Calculated properties

Q: What does LDA give for the (0001) surface of hcp Y in P63/mmc (13.9 Å film) (remark: doubtful: it includes the strain energy of another functional's geometry)?
A: The surface energy is 1.2 J/m2.

Q: What does r²SCAN give for the (11-20) surface of wurtzite MgSe (d_slab = 8.4 Å) (remark: doubtful: it includes the strain energy of another functional's geometry)?
A: The surface energy is 0.5 J/m2.

Q: What does GGA-PBE give for the (010) surface of TiIrO4 in Cmmm, no. 65 (d_slab = 9.7 Å) (remark: doubtful: it includes the strain energy of another functional's geometry)?
A: The surface energy is 0.9 J/m2.

Task: estimate the MACE-MPA-0 (machine-learned potential) result for the (110) surface of chalcopyrite MgSiN2 in I-42d (8.1 Å film).
Answer: surface energy 2.3 J/m2

Task: estimate the SevenNet-l3i5 (machine-learned potential) result for the (001) surface of tetragonal Mn2As (d_slab = 12.6 Å).
Answer: surface energy 1.2 J/m2

Task: estimate the LDA result for the (11-20) surface of wurtzite AlP in P63mc (3.9 Å film) (remark: doubtful: it includes the strain energy of another functional's geometry).
Answer: surface energy 0.9 J/m2

Task: estimate the GGA-PBE result for the (001) surface of Co2AlBi in P21, no. 4 (d_slab = 5.0 Å).
Answer: surface energy 0.7 J/m2

Q: What does r²SCAN give for the (11-20) surface of θ-TaN in P-6m2 (7.3 Å film)?
A: The surface energy is 3.4 J/m2.

Q: What does GGA-PBEsol give for the (001) surface of orthorhombic NaO4Cl in Cmcm, no. 63 (d_slab = 10.7 Å)?
A: The surface energy is 0.1 J/m2.

Task: estimate the GGA-PBEsol result for the (11-20) surface of InAl2N2As in P3m1, no. 156 (d_slab = 8.7 Å).
Answer: surface energy 0.6 J/m2

Task: estimate the PET-OMat-S (machine-learned potential) result for the (110) surface of B2 RuAl in Pm-3m, no. 221 (d_slab = 10.5 Å).
Answer: surface energy 2.1 J/m2

Task: estimate the PET-OMAD-S (machine-learned potential) result for the (010) surface of ordered Ta0.5Nb0.5P in Pc, no. 7 (d_slab = 18.7 Å).
Answer: surface energy 2.4 J/m2

Task: estimate the LDA result for the (100) surface of GeTiO4 in Cmmm, no. 65 (d_slab = 13.0 Å) (remark: doubtful: it includes the strain energy of another functional's geometry).
Answer: surface energy 0.9 J/m2

Task: estimate the SevenNet-0 (machine-learned potential) result for the (001) surface of B1 MnO (d_slab = 10.8 Å) (remark: not the ground state).
Answer: surface energy 0.6 J/m2

Q: What does r²SCAN give for the (100) surface of TiNbO4 in I-4m2, no. 119 (d_slab = 5.9 Å)?
A: The surface energy is 0.9 J/m2.

Task: estimate the LDA result for the (110) surface of B2 TaW (d_slab = 6.9 Å) (remark: doubtful: it includes the strain energy of another functional's geometry).
Answer: surface energy 3.4 J/m2

Task: estimate the r2SCAN+rVV10 result for the (110) surface of cubic ZnS (d_slab = 5.7 Å) (remark: doubtful: it includes the strain energy of another functional's geometry).
Answer: surface energy 0.7 J/m2

Q: What does LDA give for the (010) surface of K2AgTaS4 in Fddd (10.1 Å film) (remark: doubtful: it includes the strain energy of another functional's geometry)?
A: The surface energy is 0.3 J/m2.

Q: What does AM05 give for the (110) surface of zincblende BP in F-43m, no. 216 (d_slab = 20.8 Å) (remark: doubtful: it includes the strain energy of another functional's geometry)?
A: The surface energy is 2.2 J/m2.

Task: estimate the vdW-DF-C09 result for the (11-20) surface of niccolite (NiAs) (d_slab = 5.4 Å).
Answer: surface energy 1.5 J/m2

Task: estimate the LDA result for the (001) surface of alpha-cristobalite-like CO2 in P41212, no. 92 (d_slab = 4.2 Å) (remark: doubtful: it includes the strain energy of another functional's geometry).
Answer: surface energy -0.2 J/m2

Task: estimate the MACE-MPA-0 (machine-learned potential) result for the (110) surface of MnFe in P4/mmm, no. 123 (d_slab = 6.9 Å).
Answer: surface energy 2.8 J/m2

Q: What does GGA-PBE give for the (11-20) surface of AgAl in P-6m2, no. 187 (d_slab = 10.4 Å)?
A: The surface energy is 0.8 J/m2.

Q: What does BLYP give for the (10-10) surface of delta′-NbN in P63/mmc, no. 194 (d_slab = 5.2 Å) (remark: doubtful: it includes the strain energy of another functional's geometry)?
A: The surface energy is 1.7 J/m2.

Q: What does GGA-PBEsol give for the (010) surface of MgCd2Zn2Te5 in Imm2 (8.9 Å film)?
A: The surface energy is 0.3 J/m2.

Q: What does GGA-PBEsol give for the (010) surface of ordered CdSe0.25Te0.75 in Cm, no. 8 (d_slab = 9.2 Å) (remark: doubtful: it includes the strain energy of another functional's geometry)?
A: The surface energy is 0.3 J/m2.

Task: estimate the optB88-vdW result for the (001) surface of rocksalt ScN in Fm-3m, no. 225 (d_slab = 9.0 Å) (remark: doubtful: it includes the strain energy of another functional's geometry).
Answer: surface energy 1.5 J/m2

Q: What does GGA-PBEsol give for the (010) surface of ordered TaMoAs0.5P1.5 in Cm, no. 8 (d_slab = 6.6 Å)?
A: The surface energy is 2.6 J/m2.

Q: What does revPBE give for the (100) surface of HfSiO4 in Pmn21, no. 31 (d_slab = 8.9 Å) (remark: doubtful: it includes the strain energy of another functional's geometry)?
A: The surface energy is 0.7 J/m2.

Q: What does GGA-PBEsol give for the (110) surface of TaNbC2 in P4/mmm (4.4 Å film) (remark: doubtful: it includes the strain energy of another functional's geometry)?
A: The surface energy is 2.1 J/m2.

Q: What does SCAN give for the (110) surface of W in Im-3m, no. 229 (d_slab = 6.7 Å) (remark: doubtful: it includes the strain energy of another functional's geometry)?
A: The surface energy is 3.6 J/m2.
As measured, W (Im-3m) has a mean surface energy of 2.9 J/m² (crystal-vapor).

Q: What does GGA-PBE give for the (100) surface of Co2NiSi6 in I4/mmm, no. 139 (d_slab = 3.8 Å) (remark: doubtful: it includes the strain energy of another functional's geometry)?
A: The surface energy is 1.5 J/m2.